DFT results

| Crystal | Space group | Method | Result |
|---|---|---|---|
| Mg3Si4O10(O2) | Cc | r²SCAN+rVV10 and r²SCAN | elastic constant C$_{11}$ 292 GPa; elastic constant C$_{12}$ 108 GPa; elastic constant C$_{13}$ 15.0 GPa; elastic constant C$_{22}$ 249 GPa; elastic constant C$_{23}$ 14.4 GPa; elastic constant C$_{33}$ 55.6 GPa |
| CuGaSnS4 | I-4 | r2SCAN | n (E ⊥ c) 2.711; refractive index for light polarized along the c axis 2.632 |